Calculated properties

TiSn$_{2}$TaSe$_{5}$S$_{3}$ [Pm]
functional: r²SCAN+rVV10
density of states within about 0.4 eV of the Fermi level: 0.215 states/eV per atom

Ca$_{4}$AuAg$_{2}$ [R-3m]
functional: r²SCAN+SOC
density of states within about 0.4 eV of the Fermi level: 0.638 states/eV per atom

Pd$_{2}$CuAl$_{4}$ [P4/mmm]
functional: TM
density of states within about 0.4 eV of the Fermi level: 0.306 states/eV per atom

TaPd$_{2}$ [Immm], Co at the Pd position (Co$_{Pd}$), site fraction 1/18
functional: r2SCAN
density of states within about 0.4 eV of the Fermi level: 0.579 states/eV per atom

TaPt$_{3}$S$_{4}$Se$_{4}$ [P3m1], I at the S position (I$_{S}$) (site 4 of 4), site fraction 1/12
functional: optB88-vdW
density of states within about 0.4 eV of the Fermi level: 0.220 states/eV per atom

RhCo$_{7}$ [P-6m2], Ir at the Co position (Ir$_{Co}$) (site 1 of 3), site fraction 1/21
functional: HSE06
remark: doubtful: the cell isn't fully relaxed
density of states within about 0.4 eV of the Fermi level: 0.350 states/eV per atom
spin polarisation near the Fermi level: -44.06 %
net spin moment of the cell: 44.41 μB
largest spin moment on one atom: 2.237 μB

IrPt$_{2}$CuAl$_{8}$ [C222], neutral Cu-on-Pt antisite (Cu$_{Pt}$) (next to 8 Al and 2 Ir), 36 atoms/cell
functional: PBEsol
density of states within about 0.4 eV of the Fermi level: 0.413 states/eV per atom

CeNiZn [P-62m], neutral vacancy on the Ni sublattice (V$_{Ni}$) (6-fold site), 27 atoms/cell
functional: HSE06
density of states within about 0.4 eV of the Fermi level: 0.775 states/eV per atom

ZrPdAl$_{5}$ [P4/mmm], Zn at the Al position (Zn$_{Al}$) (11-fold site), site fraction 1/20
functional: r2SCAN
density of states within about 0.4 eV of the Fermi level: 0.339 states/eV per atom

rutile iridium(IV) oxide, Co at the Ir position (Co$_{Ir}$), 25% Co doping
functional: WC+SOC
density of states within about 0.4 eV of the Fermi level: 0.512 states/eV per atom

Ca$_{5}$Mg$_{4}$Al [P4/mmm], neutral Ca-on-Al antisite (Ca$_{Al}$), 40 atoms/cell
functional: r²SCAN+D3(BJ)
density of states within about 0.4 eV of the Fermi level: 0.710 states/eV per atom

Co$_{12}$HfTiSi$_{8}$ [P-6m2]
functional: LDA
density of states within about 0.4 eV of the Fermi level: 0.688 states/eV per atom

MnCo$_{2}$Ge [Fm-3m], Mg at the Mn position (Mg$_{Mn}$), site fraction 1/8
functional: PBEsol
density of states within about 0.4 eV of the Fermi level: 0.419 states/eV per atom
spin polarisation near the Fermi level: 62.91 %
net spin moment of the cell: 35.01 μB
largest spin moment on one atom: 2.987 μB

Ge5Si2C [Cmm2], neutral Ge vacancy (site 3 of 3), 32-atom cell
functional: r²SCAN+SOC
density of states within about 0.4 eV of the Fermi level: 0.224 states/eV per atom

Au$_{4}$GeBi$_{2}$ [P2$_{1}$/m]
functional: r2SCAN
density of states within about 0.4 eV of the Fermi level: 0.380 states/eV per atom

Cu3Au-type TiPt$_{3}$, Sc at the Pt position (Sc$_{Pt}$), site fraction 1/24
functional: HSE12s
density of states within about 0.4 eV of the Fermi level: 0.454 states/eV per atom

L12 NbRu$_{3}$, Pb at the Nb position (Pb$_{Nb}$), site fraction 1/8
functional: r²SCAN+rVV10
density of states within about 0.4 eV of the Fermi level: 1.078 states/eV per atom

NbWS$_{3}$Se [P3m1], P at the Se position (P$_{Se}$) (site 1 of 2), 12.5% P doping
functional: HSE06
remark: doubtful: the cells may differ in a second way, such as a distortion that only some of them made, so their differences needn't come from the stated change
density of states within about 0.4 eV of the Fermi level: 0.341 states/eV per atom

Cr$_{2}$Sn$_{3}$Si [C2]
functional: PBEsol
remark: not the ground state
density of states within about 0.4 eV of the Fermi level: 0.727 states/eV per atom
spin polarisation near the Fermi level: 34.63 %
largest spin moment on one atom: 2.020 μB

Ni$_{6}$Ge$_{2}$Si [P-62m], Cu at the Ni position (Cu$_{Ni}$) (13-fold site), site fraction 1/18
functional: r2SCAN
remark: doubtful: it relaxed to a cell whose proportions differ from the given one's by over 8%
density of states within about 0.4 eV of the Fermi level: 0.264 states/eV per atom

ZrTaIr2Si2 [P21/m]
functional: HSE06
density of states within about 0.4 eV of the Fermi level: 0.362 states/eV per atom

CoPt$_{3}$ [Pm-3m]
functional: PBEsol+SOC
density of states within about 0.4 eV of the Fermi level: 1.377 states/eV per atom
largest spin moment on one atom: 1.902 μB
largest orbital moment on one atom, in size: 0.055 μB
experiment: ordered moment = 1.64 μB (Cu3Au type, for Co, atomically ordered)

C15 TiCo$_{2}$ [Fd-3m], Cr at the Co position (Cr$_{Co}$), 25% Cr doping
functional: LDA
density of states within about 0.4 eV of the Fermi level: 1.238 states/eV per atom

RuPdZnGa [F-43m], neutral Ru-on-Zn antisite (Ru$_{Zn}$), 32 atoms/cell
functional: HSE06
density of states within about 0.4 eV of the Fermi level: 0.334 states/eV per atom

V$_{6}$MoFe [P4/mmm]
functional: HSE06
density of states within about 0.4 eV of the Fermi level: 0.811 states/eV per atom

Ag$_{8}$In$_{2}$Ga [C2/m]
functional: optB88-vdW
density of states within about 0.4 eV of the Fermi level: 0.281 states/eV per atom

Ba$_{8}$Ga$_{3}$FeSe$_{4}$ [Cm]
functional: r2SCAN
density of states within about 0.4 eV of the Fermi level: 0.465 states/eV per atom
spin polarisation near the Fermi level: 3.99 %
largest spin moment on one atom: 2.991 μB
energy of mixing from Ba2GaSe and Ba2FeSe in the Cmcm structure: -12.52 meV/atom

Mg$_{7}$Sb [P-6m2]
functional: r²SCAN+D3(BJ)
remark: doubtful
density of states within about 0.4 eV of the Fermi level: 0.395 states/eV per atom

Y$_{6}$Ge$_{3}$Se$_{2}$Te [C2/m], neutral vacancy on the Ge sublattice (V$_{Ge}$) (site 1 of 2), 36 atoms/cell
functional: r²SCAN+D3(BJ)-ATM
density of states within about 0.4 eV of the Fermi level: 0.199 states/eV per atom

ScRhCoIn [F-43m]
functional: HSE06
density of states within about 0.4 eV of the Fermi level: 0.206 states/eV per atom

In$_{2}$GaBSb$_{4}$ [Pmm2], neutral vacancy on the Ga sublattice (V$_{Ga}$), 32 atoms/cell
functional: PBEsol
density of states within about 0.4 eV of the Fermi level: 0.337 states/eV per atom

MgYRh [Pnma], Zn substituting for Mg, 1 in 8
functional: HSE06
density of states within about 0.4 eV of the Fermi level: 0.428 states/eV per atom